First-principles data

## pristine p(2×2)-reconstructed Si(100) with buckled dimers, surface Si atom (bonded to H and 3 Si; 0.3 Å below the adsorbate-free surface's top heavy atom) beside reacted AsH3 (split into AsH2 (on Si) and H (on Si)), adsorption density 0.85 nm⁻²
r²SCAN+rVV10 results
remark: other products may be lower
bond length Si-H: 1.49 Å
shortest bond length Si-Si: 2.35 Å
longest bond length Si-Si: 2.38 Å

## bare C54-TiSi2(001), surface Si atom (bonded to H, Si and 4 Ti; level with the adsorbate-free surface's top heavy atom) beside reacted H2S (split into SH (on Si and Ti) and H (on Si and Ti)), coverage 0.64 per nm²
r²SCAN+rVV10 results
remark: the thin slab distorts; the surface is metastable, as it has a lower form; other products may be lower
bond length Si-H: 1.62 Å
bond length Si-Si: 2.55 Å
shortest bond length Si-Ti: 2.58 Å
longest bond length Si-Ti: 3.04 Å